Calculated properties

MnGa₆ (space group Cmcm, #63) by r2SCAN+SOC → DOS near E_F (about ±0.4 eV) 0.291 states/eV per atom
Ti3Nb2 (space group I4/mmm) by r2SCAN+SOC → DOS near E_F (about ±0.4 eV) 1.524 states/eV per atom